Calculations on orthorhombic SiSeS (No. 24) with DFT-PBE yield a shear modulus (Hill average) of 16.57 GPa, a Young's modulus (Hill average) of 39.72 GPa, an energy of mixing from SiS2 and SiSe2 in the I-42d structure of 6.863 meV/atom, a Poisson's ratio (Hill average) of 0.198, a longitudinal speed of sound in a polycrystal of 3.803 km/s and a transverse speed of sound in a polycrystal of 2.333 km/s.
Calculations on rhombohedral In2GaAl2As5 (No. 160) with DFT-PBE yield a shear modulus (Hill average) of 31.83 GPa, a Young's modulus (Hill average) of 80.35 GPa, an elastic constant C11 of 103.6 GPa, an elastic constant C12 of 35.73 GPa, an elastic constant C13 of 28.45 GPa and an elastic constant C33 of 114.8 GPa.
Calculations on tetragonal In5PAs4 (No. 119) with PET-MAD-S 1.6 (machine-learned potential) yield a shear modulus (Hill average) of 24.82 GPa, a Young's modulus (Hill average) of 65.05 GPa, an elastic constant C11 of 96.55 GPa, an elastic constant C12 of 27.88 GPa, an elastic constant C13 of 46.96 GPa and an elastic constant C33 of 78.47 GPa.
With PET-MAD-S 1.6 (machine-learned potential), we obtain for rhombohedral Ba2SrPt3Sb3 (No. 155) a shear modulus (Hill average) of 22.10 GPa, a Young's modulus (Hill average) of 59.52 GPa, a highest zone-centre vibration of the computed cell of 184.6 cm⁻¹, an energy of mixing from BaPtSb and SrPtSb in the P-6m2 structure of 7.135 meV/atom, a Poisson's ratio (Hill average) of 0.347 and a longitudinal speed of sound in a polycrystal of 3.356 km/s.